compound  method  shortest adsorbate-to-substrate O–Cu bond distance [Å]  shortest adsorbate-to-substrate C–Cu bond distance [Å]  longest O–C bond in the adsorbed species [Å]  internal O-H bond length of the adsorbate [Å]
COOH on Cu(111)  rev-vdW-DF2  2.10  1.94  1.34  0.99